Simulation summary

Q: What does GGA-PBEsol give for FeNi<sub>2</sub>Pt<sub>4</sub> (space group Immm, orthorhombic)?
A: The average volume per atom is 13.3 Å3/atom.

Q: What does r²SCAN give for Sr at the Y position in beta-O<sub>7</sub>Si<sub>2</sub>Y<sub>2</sub> (space group C2/m, monoclinic) (sublattice concentration 1/6)?
A: The substitution energy is 4.55 eV.

Task: estimate the LDA result for an Al<sub>3</sub>As<sub>2</sub>Sb(10-10) slab (space group P6<sub>3</sub>mc, hexagonal) (d<sub>slab</sub> = 7.1 Å) (remark: doubtful: it includes the strain energy of another functional's geometry).
Answer: specific surface energy 0.69 J/m²

Task: estimate the HSE06 result for neutral He in an interstitial position in CuGeSr (space group P-6m2, hexagonal) (supercell size: 24 atoms) (remark: doubtful).
Answer: average DOS within approximately ±0.4 eV of the Fermi level 0.408 states/eV per atom